Simulation summary

BPS3 (R-3, no. 148); the study of doping limits (r2SCAN+rVV10, against HSE06's band edges); lowest Fermi level attainable by p-type doping, referenced to the VBM: -0.44 eV; n-type Fermi-level pinning position below the conduction band edge: 0.79 eV
Be8Se3S5 (P3m1); the study of doping limits (r2SCAN, against HSE06's band edges); lowest Fermi level attainable by p-type doping, referenced to the VBM: -1.05 eV; n-type Fermi-level pinning position below the conduction band edge: 0.98 eV